Compound, Case, Theory, Remark, ¹⁷O quadrupole coupling C_Q (eQV_zz/h) [MHz]
underdense amorphous InGaZnO₄ of density 5.53 g/cm³, "O atom (bonded to 2 In and 1 Zn; to 3 In and 1 Zn without the defect; 3.27 Å from the defect) at interstitial H (charge -1; as a hydroxyl; nearest metals In at 2.6 Å, Ga at 2.6 Å, Ga at 3.1 Å, In at 3.3 Å and Ga at 3.4 Å)", HSE06 on r²SCAN geometries, "such values missed their lab check; a learned potential made the glass; metals trap two of the electrons, and in HSE06 such forms are almost never as stable as charge +1", 6.16